{"formula": "scission of surface-bound Al(CH₂CHCH₂)(C₂H₅)₂ into surface-bound Al(CH₂CHCH₂)(C₂H₅) and C₂H₅ on the Al/Co termination of CoAl(110)", "xc": "harmonic transition-state theory on optB88-vdW//rev-vdW-DF2", "remark": "the same calculation in rev-vdW-DF2 missed its lab check on barriers; a bond is so stretched that an adsorbate may be little more than its pieces; close to its periodic image, so may depend on the cell's size; the barrier may be far too high, as the path may not begin at the reactant's lowest pose; the path may not begin at the reactant's pose", "log10 k_fwd (s⁻¹) at 200 °C": 6.5, "log10 k_fwd (s⁻¹) at 300 °C": 7.3, "log10 k_fwd (s⁻¹) at 400 °C": 7.8}
{"formula": "low-density amorphous InGaZnO₄ (5.53 g/cm³)", "case": "Ga atom (bonded to 4 O; 3.94 Å from the defect) at interstitial H (charge -1; as H on metal; nearest metals Ga at 1.5 Å, Ga at 2.5 Å, Zn at 2.8 Å, Ga at 3.3 Å and Ga at 3.4 Å)", "xc": "r2SCAN", "remark": "such values missed their lab check; a learned potential made the glass; usually not the lowest form at this charge; includes a lasting rearrangement of the glass", "⁷¹Ga C_Q [MHz]": -19.9, "quadrupole asymmetry parameter η": 0.01}